Simulation summary

Calculations on interstitial H near the interface of orthorhombic HfO2(100) on amorphous SiO2 (6.4 Å into the amorphous SiO2 from interface 1, bonded to 1 O at charge +1, bonded to 1 Si at charge -1) with HSE06 (remark: one site in one model; the H stays a proton, with its electrons on the stack's own atoms; this method missed its lab check) yield a Fermi-contact term A_iso for Si-29, atom of highest spin density, q = 0 of -1238.6 MHz.
With HSE06 on r2SCAN geometries, we obtain for an In atom (neighbours O at 2.06, 2.09, 2.18, 2.24 and 2.28 Å; nearest metal Ga at 3.03 Å; 2.2 Å from the defect) at an O vacancy with one H 3.9 Å away (charge 0; as H on metal; the missing O was bonded to 1 In and 2 Ga; the metals nearest to the vacant site are Ga at 1.4 Å, In at 2.2 Å, In at 2.5 Å, In at 2.6 Å and In at 3.6 Å) in amorphous In-Ga oxide (In:Ga = 3:1) (remark: a learned potential made the glass; this form is never the stable one in HSE06) a local s spin magnetization inside the PAW sphere of 0.017 electrons, a spin-up minus spin-down p occupancy of the atom's PAW sphere of 0.019 electrons and a d-projected spin population within the atomic PAW sphere of 0.008 electrons.
Calculations on NiCl₂(ad) → NiCl(ad) + Cl(ad) on Al/Ni-terminated NiAl(110) precovered with CH₃CH(CH₂)CH₃ at 3.2 × 10¹⁴ cm⁻² (supercell area of 0.94 nm²) with optB88-vdW//rev-vdW-DF2 (remark: the same calculation in rev-vdW-DF2 missed its lab check on clean surfaces' barriers; it may split as it lands) yield an Ea from the adsorbed reactant of 0.45 eV.
Calculations on the etch step *Zn + *SH + HCl(g) → *Zn-Cl + H2S(g) (HCl turning SH into H2S; once the site has reacted with 1 HCl) on bare ZnS(110) of the F4̄3m zinc-blende polymorph (1.22 nm² supercell) with HSE06-D3(BJ)//r2SCAN+rVV10 (remark: not checked against measurements; a barrierless path may exist) yield an activation energy Ea, referenced to the adsorbed state of 0.87 eV and a transition-state energy vs. reactants at infinite separation of 0.19 eV.
With DD-r2SCAN, we obtain for the F-Al pair (Fᵢ–Al_Ga) in ZnGaInO₄ (P2/m, no. 10) (ordered cation arrangement, net magnetization 2 μB (q = +1), 1 μB (q = 0)) (remark: the same atoms are lower as another defect; such values missed their lab check) an effective phonon energy at charge +1, +1/0 configuration coordinate of 26 meV, a reorganization energy in charge state 0, from the optimized geometry of charge state +1 of 1.41 eV, a mean number of phonons emitted (Huang–Rhys factor) on relaxing in charge state 0 from the charge +1 geometry of 44, an effective phonon energy at charge 0, +1/0 configuration coordinate of 28 meV and a free-to-bound emission linewidth at 0 K (electron capture in charge state +1) of 0.52 eV.
With optB86b-vdW, we obtain for a bilayer of GaSe-type GaInS2 (S-In-Ga-S from the bottom) on HfSe2 midway between AbC AbbA and AbC BccB stacking (stacking order: bottom → top, anions: uppercase, in-plane lattices: strained to match) (remark: not checked against measurements; sensitive to the choice of valence shells) an energy relative to AbC AbbA stacking of 22.08 meV per unit cell and a spacing of the atomic planes bounding the van der Waals gap of 3.151 Å.
Calculations on the gas-phase ligand exchange Ti(N(CH3)2)2Cl2 + AlCl3 → Ti(N(CH3)2)Cl3 + Al(N(CH3)2)Cl2 with ωB97X-D3(BJ) yield a Ti–N bond distance (reacting bond, first reactant) of 1.84 Å, a Ti-N Mayer BO (reacting bond, reactant 1) of 1.15, an atomic charge of Ti in the first reactant from Hirshfeld population analysis of 0.45 e, a length of the reacting Al–Cl bond in the second reactant of 2.07 Å, a MBO(Al–Cl) for the reacting bond in the second reactant of 1.27 and a Hirshfeld charge on Al in the second reactant of 0.54 e.
With r2SCAN-D4/SMD//B3LYP-D4, we obtain for the wet-etch reaction in which aqueous HF₂⁻ breaks the Si-Si bond of silicon modeled as a Si(OH)₃-SiH₂F cluster (extra explicit waters: 3, etchant: 1 M, mechanism: associative) (remark: this method missed its lab check) a ΔG(separated reactants → product complex) at 25 °C of -121.9 kJ/mol.
Calculations on a Si dangling bond (backed by three Si) near the interface of HfSiO4 on Si(001) (0.6 Å into the Si from interface 1, the upper (001) face of Si against HfSiO4, total charge 0, reaction: Si-H + H2O → Si-OH + H2) with r2SCAN (remark: one path at one site in one model; not checked against measurements) yield a ΔEIS relative to a lone neutral passivated DB and H₂O gas of -0.96 eV, a ΔETS relative to a lone neutral passivated DB and H₂O gas of 1.09 eV and an E_final − [E(isolated neutral passivated site) + E(H₂O, gas)] of -0.33 eV.
With HISS + transition-state theory with a kT/h prefactor, we obtain for an O vacancy near the interface of orthorhombic Hf₀.₅Zr₀.₅O₂(100) on amorphous Al₂O₃ (0.1 Å into the orthorhombic Hf0.5Zr0.5O2 from interface 2, total charge +1, reaction: H in the O vacancy → the vacancy + H on a nearby anion) (remark: one path at one site in one model; the reactants have a lower arrangement; not checked against measurements) a log10 of the forward rate constant (s⁻¹) from the ZPE-corrected barrier at 125 °C of -28.4 and a log10 of the forward rate constant (s⁻¹) from the ZPE-corrected barrier at 400 °C of -11.3.
With ωB97M-V/SMD//B3LYP-D4, we obtain for the reaction in which H₂O₂ oxidises the Ge–Ge bond of the germanium model fragment Ge(OH)F₂-GeH₃ in an aqueous medium (3 more waters included explicitly, 1 mol dm⁻³ etchant, oxidation proceeds stepwise) (remark: this method missed its lab check; the change with temperature is unreliable; B3LYP-D4 and ωB97M-V disagree, so the saddle may be misplaced; a lower path may exist; ωB97M-V's barriers for Ge and SiGe are far above those from measured etch rates) an activation free energy at 80 °C (largest rise from the reactants or any earlier minimum) of 121.0 kJ/mol and a log₁₀(k_TST/s⁻¹) per bond (80 °C, [etchant] = 1 M) of -5.0.
Calculations on a surface Zn atom (bonded to 4 O; 1.3 Å below the adsorbate-free surface's top heavy atom; one of 2 alike) beside the adsorbed product of the step O-ZnMe* + H2O → O-Zn(OH)* + CH4 (earlier: ZnMe2 binds at O-H and loses Me as CH4) on ZnO(0001) (wurtzite, hydroxylated, 5.6 bridging OH/nm²) (0.92 nm⁻² coverage) with PBEsol ΔSCF on r2SCAN+rVV10 geometries (remark: its lab check passed, but had no case like this; the slab has an unscreened polarization field; the slab's own field lowers the top's lines by roughly 0.2 eV against the substrate's; the product may have lower forms) yield a zinc 2p3/2 core-electron binding energy shift (ΔCEBE) from the same level in the substrate of 0.27 eV.
With r2SCAN, we obtain for Ta at the coincidence interface of Ir(111) with Ta-terminated WC-type TaN(0001) (most stable solute position, Γ = 1/1.02 atoms/nm², 16:13 interface supercell, twisted by 13.9°, TaN lattice strained 2.7% and 2.7%) (remark: an idealized interface, with no sites tried inside the TaN) a shortest Ta-Ir distance from the solute of 2.70 Å, a net atomic charge of the Ta solute (Bader) of 1.75 e, a Hirshfeld magnetic moment on the Ta solute atom of 0.00 Bohr magnetons and a tantalum solute atomic volume from Voronoi analysis of 14.4 Å³.
Calculations on interstitial B in the Cu(100) subsurface (1.7 boron atoms per nm², in the most stable of the sites lying up to 2.15 Å under the surface) with rev-vdW-DF2 (remark: a host atom moved far off its site; metastable, as a structure with a displaced host atom lies lower) yield a B height above the topmost atoms of the clean surface of -0.63 Å, a nearest-neighbor B–Cu distance of 1.95 Å and an AIM atomic charge q_B of -0.20 e.
Calculations on Cu on Hf's site in monoclinic HfO2 (P21/c) (charge -2, 1 unpaired electron, Cu relaxed off the site) with HSE06 yield a d(Cu–O) for the 7th closest O atom among the neighbours of Cu and of its initial site of 2.90 Å and a Cu–O stretching force constant for the 7th nearest O among the neighbors of Cu and of its initial site of -0.9 eV/Å².
With HSE06, we obtain for an interfacial N dangling bond backed by two Ga and one Al, with F added, in Si₃N₄ on the polar faces of Al₀.₂₅Ga₀.₇₅N (1.0 Å from the Si₃N₄/N-face Al₀.₂₅Ga₀.₇₅N(000-1) interface (interface 2), on the Al₀.₂₅Ga₀.₇₅N side) (remark: one site in one model; shallow levels aren't counted; a lower structure may be missing; the passivant doesn't stay bonded at the defect; the defect moves or rebonds away from this site; a nearby site is lower; a lower state of another sort isn't counted; its depth differs with its charge) a charge state with minimum formation energy at the Al₀.₂₅Ga₀.₇₅N VBM of 0.00 e and a q(EF = E_CBM), Al₀.₂₅Ga₀.₇₅N of -2 e.
With TASK on r2SCAN geometries, we obtain for BAs (F-43m) with a substitutional sulfur concentration of 2.3×10²¹ cm⁻³ (6.25% of the arsenic sublattice) (periodic charge-neutral doping, pristine r2SCAN lattice constants, SOC not included) (remark: not checked against measurements) a free electrons per dopant of 1.
With HSE06 ΔSCF on r2SCAN+rVV10 geometries, we obtain for an O atom (in C5H7O2; bonded to C, and to In of the surface; one of 2 alike) of reacted acetylacetone (enol) (split into C5H7O2 (on In) and H (on O)) on hydroxyl-terminated bixbyite In₂O₃(111) with 3.4 bridging OH groups per square nanometer (0.56 nm⁻² coverage) (remark: other products may be lower) a BE(O 1s) relative to E_vac of the surface prior to adsorption (single-line experimental calibration) of 535.81 eV and an oxygen 1s core-electron binding energy shift (ΔCEBE) from the same level in the substrate of 1.99 eV.
Calculations on initially clean Cu₂O(111) with 4.8 adsorbed HCl molecules per nm² (1.24 nm² supercell) with r2SCAN+rVV10 (remark: a rebuilt layer, which a real surface needn't reach) yield an initial mean Bader charge of surface O later bonded to 1 added H of -1.08 e, an avg. Bader partial charge, surface O carrying 1 added H, after modification of -1.21 e, a pre-modification average O–Cu back-bond distance (bonds that remain unbroken) at surface O sites that bind 1 added H of 1.800 Å and an avg. O-Cu back bond length, modified surface, intact bonds, surface O with 1 added H of 1.859 Å.
With ωB97M-V//ωB97X-D3(BJ), we obtain for Sn(CH₃)₃(OH) + H₂O → Sn(CH₃)₂(OH)₂ + CH₄ (gas-phase protonolysis) (remark: this method missed its lab check on activation energies) a ΔH‡ (298 K, singlet path, vs. separated reactants) of 123.1 kJ/mol.
With RPBE//r2SCAN+rVV10, we obtain for the reaction N(surface) + 3/2 Br2(g) → 3 Br(surface) + 1/2 N2(g) on initially bare β-Si3N4(10-10), after replacing 0.8 N per nm² by 3 Br each (1.32 nm² cell) (remark: not checked against measurements; a rebuilt layer, which a real surface needn't reach) a cumulative average reaction energy up to this coverage, starting from zero of -7.52 eV.
Calculations on a Ge dangling bond (backed by two Si and one Ge) with P in place of the Ge near the interface of SiO2 on relaxed Si0.25Ge0.75(001) (z = 1.4 Å into Si₀.₂₅Ge₀.₇₅, with z = 0 at interface 1) with r2SCAN (remark: one site in one model; shallow levels aren't counted) yield a thermodynamically stable charge state for all Fermi levels in the Si₀.₂₅Ge₀.₇₅ gap of 0.00 e.
Calculations on a N interstitial (Nᵢ) in 4H-SiC (P6₃mc, no. 186) (4H, q = -1) with PBEsol (remark: from a small supercell, whose images affect the defect strongly) yield a N–Si distance (3rd nearest Si atom) of 1.99 Å, a N–Si stretching force constant for the 3rd nearest Si atom of 1.0 eV/Å², a separation of nitrogen from its 2nd nearest neighbouring carbon atom of 2.35 Å, a k_stretch(N–C) for the 2nd closest C atom to N of 7.0 eV/Å², a d(N–Si) for the 4th nearest Si atom of 2.45 Å and a spring constant along the line from nitrogen to the 4th closest silicon atom of 2.0 eV/Å².
With PBEsol on HSE06 geometries, we obtain for N on O's site with added H (charge +6; 4.6 Å into the amorphous In2O3 from the interface; nearest its centre are O at 1.5 Å, H at 1.7 Å and N at 1.7 Å) in a stack of amorphous HfO2 on amorphous In2O3 (remark: atoms' shifts narrowly missed their lab check; one small model of the interface; includes a wider rearrangement of the stack; an unsure alignment; atoms move off their sites) a defect-induced O 1s BE shift in the initial-state approximation (one atom, 1.5 Å from the defect center) of 2.58 eV, a defect-induced O 1s BE shift in the initial-state approximation (one atom, 2.1 Å from the defect center) of 0.97 eV, a defect-induced O 1s BE shift in the initial-state approximation (one atom, 2.2 Å from the defect center) of 0.51 eV, a defect-induced O 1s BE shift in the initial-state approximation (one atom, 2.3 Å from the defect center) of 0.69 eV, a defect-induced In 3d BE shift in the initial-state approximation (one atom, 2.5 Å from the defect center) of 0.69 eV and a defect-induced O 1s BE shift in the initial-state approximation (one atom, 2.5 Å from the defect center) of 2.53 eV.